Simulation summary

DFT (PBEsol) gives Zr10Al3Sb3 [P-62m] a crystallographic density Dx of 6.69 g/cm^3, an energy above the convex hull of competing phases of 36 meV atom⁻¹ and a DOS(EF) of 0.49 per eV per atom.
r²SCAN+rVV10 gives BiSbSeBr [R-3m] a mean atomic volume of 32.5 Å³/atom.
hybrid DFT (HSE06) gives BiGeTe3 [P-31m] a calculated minimum direct band gap of 0.83 eV.
DFT (r2SCAN) gives the (013) face of Ba2Rh2Pb [Immm] a surface formation energy of 0.60 J m⁻².
band alignment in G0W0 (on r²SCAN's bands) gives the (100) face of xenotime yttrium phosphate an E_vac − E_VBM (G0W0, lowest-energy surface) of 9.71 eV and a one-shot GW electron affinity at the most stable facet of 0.42 eV.
DFT (r2SCAN) predicts that a dilute O solute in HfZr4N6 [Cmcm] has a ΔH_sol(O on N site) of -3.78 eV, a heat of solution of oxygen on the nitrogen sublattice at the solubility limit of 0.46 eV and a volume change per O atom substituting for N of -0.4 Å³.
r²SCAN+rVV10 predicts that In3SbTe3 [Cm] has a magnetic moment per atom of 0.00 μB per atom.
DFT (r2SCAN) gives the (311) face of Cs2HfO3 [Cmcm] a surface formation energy of 0.48 J m⁻².